First-principles data

Task: estimate the PBEsol result for MgNaAs (P4/nmm) (temperature: 300).
Answer: largest eigenvalue of the κ<sub>l</sub> tensor at room temperature (Peierls–Boltzmann equation, DFT-PBEsol) 2.71 W/(m K), directionally averaged isotopically pure lattice thermal conductivity κ<sub>lat</sub> at room temperature from the Boltzmann transport equation with the PBEsol functional 2.33 W/(m K), four-phonon scattering fraction for heat-carrying phonons at room temperature (BTE, PBEsol) 18 %, PBEsol BTE phonon MFP at 50% thermal conductivity accumulation at room temperature 9.6 nm, κ<sub>lat</sub> (a axis, 300 K, PBEsol BTE) 2.71 W/(m K) and lattice thermal conductivity along the b axis at room temperature from the Boltzmann transport equation with PBEsol 2.71 W/(m K)